## Ti2ZnGe3 (titanium zinc germanide) (Amm2)
r2SCAN results
shear modulus: 75 GPa
modulus of elasticity: 186 GPa

## Sr2NiTaO6 (strontium nickel tantalum oxide) (I4/m)
r2SCAN results
shear modulus: 72 GPa
modulus of elasticity: 190 GPa

## Sc6CoSb2 (P-62m)
r2SCAN+rVV10 results
shear modulus: 48 GPa
modulus of elasticity: 119 GPa

## KV8O14 (potassium vanadium oxide) (Pmc21)
r2SCAN results
shear modulus: 85 GPa
modulus of elasticity: 214 GPa

## PtC2O4N3H8Cl2 (P-1)
r2SCAN+rVV10 results
shear modulus: 9 GPa
modulus of elasticity: 24 GPa

## TlAg2AlTe4 (thallium silver aluminum telluride) (I-4)
r2SCAN+rVV10 results
shear modulus: 14 GPa
modulus of elasticity: 38 GPa

## N32 Si1 Zr31 (Pm-3m)
r2SCAN results
shear modulus: 156 GPa
modulus of elasticity: 390 GPa

## Sr2ZnMoO6 (strontium zinc molybdenum oxide) (P21/c)
r2SCAN+rVV10 results
shear modulus: 60 GPa
modulus of elasticity: 160 GPa

## Ca3PdPt8 (R3m)
r2SCAN+rVV10 results
shear modulus: 71 GPa
modulus of elasticity: 187 GPa

## Gd3ONSe2 (C2/m)
r2SCAN results
shear modulus: 42 GPa
modulus of elasticity: 107 GPa

## WMn3B4 (tungsten manganese boride) (Pm)
r2SCAN results
shear modulus: 188 GPa
modulus of elasticity: 453 GPa

## Hf2AlSi2 (hafnium aluminum silicide) (Immm)
r2SCAN results
shear modulus: 88 GPa
modulus of elasticity: 220 GPa

## Li3GaF6 (lithium gallium fluoride) (R3)
r2SCAN+rVV10 results
shear modulus: 37 GPa
modulus of elasticity: 95 GPa

## Ca3 Mg5 O24 Si8 (P1)
r2SCAN results
shear modulus: 69 GPa
modulus of elasticity: 171 GPa

## Rh3Al4 (R-3m)
r2SCAN results
shear modulus: 74 GPa
modulus of elasticity: 194 GPa

## B1 Rb1 Se3 (P21/c)
r2SCAN results
shear modulus: 10 GPa
modulus of elasticity: 24 GPa

## Ba1 Ni1 O6 Te1 (P312)
r2SCAN+U results
shear modulus: 48 GPa
modulus of elasticity: 124 GPa

## AgMg2AlTe4 (silver magnesium aluminum telluride) (I-42m)
r2SCAN results
shear modulus: 15 GPa
modulus of elasticity: 40 GPa

## Co-Pd compound Co2Pd3 (R-3m)
r2SCAN results
shear modulus: 69 GPa
modulus of elasticity: 182 GPa

## Zr3InN (zirconium indium nitride) (Cmcm)
r2SCAN results
shear modulus: 79 GPa
modulus of elasticity: 198 GPa

## Cs1 Na2 P1 S4 (I-42m)
r2SCAN results
shear modulus: 10 GPa
modulus of elasticity: 27 GPa

## Lu5Te7 (C2/m)
r2SCAN results
shear modulus: 28 GPa
modulus of elasticity: 72 GPa

## TcGaSi (P4/nmm)
r2SCAN results
shear modulus: 155 GPa
modulus of elasticity: 371 GPa

## Sc2Ge (scandium germanide) (Pnma)
r2SCAN+rVV10 results
shear modulus: 46 GPa
modulus of elasticity: 114 GPa

## Ba3MoN3 (R-3)
r2SCAN results
shear modulus: 28 GPa
modulus of elasticity: 71 GPa

## Pb31VSe32 (I4/mmm)
r2SCAN+rVV10 results
shear modulus: 30 GPa
modulus of elasticity: 76 GPa

## Ba2NbN3 (barium niobium nitride) (C2/c)
r2SCAN+rVV10 results
shear modulus: 32 GPa
modulus of elasticity: 84 GPa

## 1T-HfSe2 (P-3m1)
r2SCAN+rVV10 results
shear modulus: 25 GPa
modulus of elasticity: 61 GPa

## Al1 Li4 O6 Sb1 (C2)
r2SCAN results
shear modulus: 78 GPa
modulus of elasticity: 190 GPa

## IrTe2 (iridium telluride) (P-3m1)
r2SCAN+D4 results
shear modulus: 26 GPa
modulus of elasticity: 69 GPa

## Zr-Fe compound ZrFe3 (P63/mmc)
r2SCAN results
shear modulus: 84 GPa
modulus of elasticity: 212 GPa

## Zr2Rh6H (zirconium rhodium hydride) (Fm-3m)
r2SCAN results
shear modulus: 126 GPa
modulus of elasticity: 320 GPa